Computed values

rhombohedral GeAs2Se4 (#166); r2SCAN + SOC (remark: The undoped crystal's own electrons and holes change the coefficient by 10 μV/K or more up to 10¹⁸ per cm³ at 600 K and up to 10¹⁹ at 900 K, and the second set's often at heavier doping and lower temperature too. Those values hang on the gap, and on giving electrons and holes the same relaxation time. r2SCAN usually makes a gap too narrow. HSE06 gives these bands a gap of 0.75 eV); undoped conductivity over relaxation time (300 K): 6.6e-05 ×10¹⁸ per Ω m s; undoped conductivity over relaxation time (600 K): 0.057 ×10¹⁸ per Ω m s; undoped conductivity over relaxation time (900 K): 0.70 ×10¹⁸ per Ω m s
cubic Ga4Sb3As (#215); HSE06 + SOC; undoped conductivity over relaxation time (300 K): 0.0056 ×10¹⁸ per Ω m s; undoped conductivity over relaxation time (600 K): 0.19 ×10¹⁸ per Ω m s; undoped conductivity over relaxation time (900 K): 0.79 ×10¹⁸ per Ω m s